First-principles data

At the DFT-HSE06 level, Sr on Hf's site in monoclinic HfO2 (space group P21/c) (charge -1, spin 1/2, about C1 symmetry, nucleus: Hf with 7 O at 2.03 to 2.28 Å, 3.89 Å from the atom with the most spin) (remark: this charge is never the stable one; the isotropic part lacks core polarization) shows a ¹⁷⁷Hf isotropic hyperfine parameter a_iso of 7.24 MHz and a dipolar ¹⁷⁷Hf hyperfine coupling constant T (A∥ = a_iso + 2T) of 3.28 MHz.